DFT results

* gaseous IrH(PF3), name: hydrido(trifluorophosphine)iridium: ωB97M-V without VV10//ωB97X-D3(BJ) dipole moment 2.93 D
* gaseous InC5H15N2, the monomer of In2(NMe2)4(Me)2, from the crystal with space group P21/c, 4 formula units per primitive cell, hypothetical packing copied from the Ga analogue, an ordered model of a disordered crystal: rev-vdW-DF2 dipole moment 0.72 D
* two-atom system of uncharged Nb and Ba in free space, lowest electronic state found, positive when Ba carries the partial positive charge: scalar-relativistic r²SCAN dipole moment (0.35 Å apart) -0.35 D, dipole moment (0.4 Å apart) -4.49 D, dipole moment (0.45 Å apart) -3.81 D, dipole moment (0.5 Å apart) -2.69 D, dipole moment (0.6 Å apart) -1.11 D, dipole moment (0.7 Å apart) -1.57 D
* two-atom system of uncharged Ta and Os in free space, lowest electronic state found, positive when Os carries the partial positive charge: scalar-relativistic r²SCAN dipole moment (0.45 Å apart) -1.15 D, dipole moment (0.5 Å apart) -1.23 D, dipole moment (0.6 Å apart) -1.40 D, dipole moment (0.7 Å apart) -5.15 D, dipole moment (0.8 Å apart) -3.15 D, dipole moment (0.9 Å apart) -2.75 D
* two-atom system of uncharged Cr and Ga in free space, lowest electronic state found, positive when Ga carries the partial positive charge: scalar-relativistic r²SCAN dipole moment (1.2 Å apart) -2.51 D, dipole moment (1.3 Å apart) -3.62 D, dipole moment (1.4 Å apart) -3.80 D, dipole moment (1.5 Å apart) -3.79 D, dipole moment (1.6 Å apart) -0.72 D, dipole moment (1.8 Å apart) -1.19 D
* gaseous Ta(CH2Ph)Cl4: PBE0-D3(BJ) dipole moment 2.98 D, HOMO energy -7.18 eV, calculated HOMO-LUMO gap 4.03 eV, zero-point energy 326.2 kJ/mol, standard entropy at 298 K 498 J/(mol K), harmonic wavenumber of the strongest infrared band 353 cm-1
* gaseous Rh(C8H8)(C5H5) (C8H8 has SMILES C1=CC=CC=CC=C1), from the crystal with space group P21/c, 4 formula units per primitive cell, hypothetical packing copied from the Co analogue: rev-vdW-DF2 dipole moment 0.76 D, mean Rh-C bond length 2.198 Å
* two-atom system of uncharged Mo and I in free space, lowest electronic state found, positive when I carries the partial positive charge: scalar-relativistic r²SCAN dipole moment (2.4 Å apart) -3.34 D